formula & space group & case & method & remark & result \\
\hline
palladium ditelluride & P3̄m1 & palladium-site beryllium (Be_{Pd}), site fraction 1/9 & r2SCAN meta-GGA & - & substitution energy 1.17 eV \\
AlB₃P₃As & Pm & arsenic-site tellurium (Te_{As}), site fraction 1/8 & r2SCAN meta-GGA & - & substitution energy 2.42 eV \\
CrRuIrGa & F-43m & - & PET-OMat-S (machine-learned potential) & not the ground state & Voigt–Reuss–Hill shear modulus 110.2 GPa; E_Hill 285.8 GPa; second-order elastic constant C11 339.7 GPa; second-order elastic constant C12 180.7 GPa; second-order elastic constant C44 137.2 GPa; Poisson's ratio from the Hill-averaged bulk and shear moduli 0.296 \\
Pd3Ni3Ge2Si & P31m & neutral Ge-on-Ni antisite, 27-atom cell, from the pure elements & r2SCAN+rVV10 & - & formation energy 2.69 eV \\
BiIn₂LaSe₄ & P2/m & selenium-site sulfur (S_{Se}) (next to 2 Bi, 3 In and 1 La), site fraction 1/16 & HSE06 hybrid DFT & doubtful: the cells may differ in a second way, such as a distortion that only some of them made, so their differences needn't come from the stated change & computed largest Eg near the Fermi energy 0.615 eV; computed energy gap between occupied and unoccupied states 0.615 eV \\
ZnAg₄Ca₅(101) & P4/mmm & 3.6 Å thick film & HSEsol & - & D(E) averaged from about 0.2 eV below to about 0.2 eV above EF 0.513 states/eV per atom \\
CuPd₃Ba₃ & - & (001)-oriented film, thickness: approx. 15 Å, indexing: ordered cell, substitution: Zn for outermost Pd & HSE06 hybrid DFT & - & computed band gap 0.00 eV \\
MoSCl₃ & P1̄ & sulfur-site phosphorus (P_{S}), site fraction 1/8 & r2SCAN+rVV10 & doubtful: it includes the strain energy of another functional's geometry & substitution energy 0.72 eV \\
Fe₂LaCaO₆ & Pmn2₁ & lanthanum-site yttrium (Y_{La}), site fraction 1/4 & HSE06 hybrid DFT & doubtful: the cell isn't fully relaxed & substitution energy 0.03 eV \\
AlMn₂Ti & Fm3̄m & - & r2SCAN meta-GGA & doubtful & volume per atom 13.8 A^3/atom \\
ZnMg₅(101̄0) & R32 & 6.2 Å thick film & HISS & - & computed band gap 0.00 eV \\
Ti₄BN₂ & Cmcm & nitrogen-site carbon (C_{N}), site fraction 1/12 & DFT (PBEsol) & - & substitution energy 2.22 eV \\
AuRhNb(110) & I4mm & 9.5 Å thick film & HISS & - & electron work function 4.95 eV \\
Co₂MnGe & P4/mmm & neutral germanium antisite on the cobalt site (Ge_{Co}), 32-atom simulation cell, with respect to the elemental phases & r2SCAN meta-GGA & - & formation energy 1.38 eV \\
V2O5 & C2/m & sheet, 1 layer & DFT-LDA & - & formation energy per atom -2.44 eV per atom \\
ordered In₀.₇₅Ga₀.₂₅As & Pm3̄m & - & DFT (PBEsol) & doubtful: the cell and its end members may not have kept one structure & ΔE_mix vs. Fm3̄m InAs and Fm3̄m GaAs 29.29 meV/atom \\
Sr2NbSbO7 & Cm & - & SOGGA11 & doubtful & conduction-band effective mass 2.86 m_0 \\
Ag₂Pd₉Cr & P4/mmm & chromium-site iron (Fe_{Cr}), site fraction 1/4 & r2SCAN meta-GGA & not the ground state & D(E) averaged from about 0.4 eV below to about 0.4 eV above EF 0.996 states/eV per atom; spin polarization near the Fermi level 11.37 %; largest atomic spin magnetic moment 3.563 μB \\
TaV2Mn3 & P4/mmm & neutral V vacancy, 24-atom cell & r2SCAN meta-GGA & doubtful & D(E) averaged from about 0.4 eV below to about 0.4 eV above EF 0.564 states/eV per atom; spin polarization near the Fermi level -9.82 %; total spin magnetic moment of the cell 6.418 μB; largest atomic spin magnetic moment 2.552 μB \\
Y₃Ca₂S₆ & C2/m & neutral calcium-site vacancy (V_{Ca}), 33-atom simulation cell, with respect to the elemental phases & DFT (PBEsol) & - & formation energy 2.80 eV \\
BiSn₂SbSe₅(010) & Cm & 11.7 Å thick film & r2SCAN meta-GGA & - & electron affinity 3.74 eV \\
Ru₃TaSi₂(110) & P4/mmm & 8.2 Å thick film & optB88-vdW & - & electron work function 5.06 eV \\
Pb₃SSeTe(100) & C2/m & 19.5 Å thick film & HISS & - & computed minimum direct energy gap 1.004 eV \\
BiY₂SbO₈ & Cmmm & - & r2SCAN meta-GGA & - & conduction-band effective mass 0.33 m_0 \\
Sn₃Se₄ & - & tin-site gallium (Ga_{Sn}) (site 1 of 2) in a sheet, site fraction 1/12 & SCAN+rVV10 & doubtful: the cells may differ in a second way, such as a distortion that only some of them made, so their differences needn't come from the stated change & electron work function 5.46 eV \\
VNbMo₂Se₈ & Pmm2 & - & rev-vdW-DF2 & doubtful: it includes the strain energy of another functional's geometry & formation energy per atom -0.71 eV per atom \\
PdRhNi2AsP & P4mm & - & DFT-LDA & - & volume per atom 12.4 A^3/atom \\
Sn₃Pd₄SrBa₂ & P4̄m2 & neutral tin-site vacancy (V_{Sn}) (5-fold site), 30-atom simulation cell, with respect to the elemental phases & SG4 & doubtful: it includes the strain energy of another functional's geometry & formation energy 2.84 eV \\
Zr2AlC & R-3m & (11-20) surface, 6.6 Å film & r2SCAN meta-GGA & - & γ_surf 2.18 J/m² \\
BiLi₃O₄ & I4̄3m & - & MACE-MPA-0 (machine-learned potential) & - & volume per atom 10.8 A^3/atom \\
Sn₂Zn₂SrBa(112̄0) & P3̄m1 & 6.9 Å thick film & DFT (PBEsol) & - & γ_surf 0.86 J/m² \\
Zn4S3Te & R3m & (11-20) surface, 9.8 Å film & HSE06 hybrid DFT & - & VBM depth below vacuum 5.80 eV \\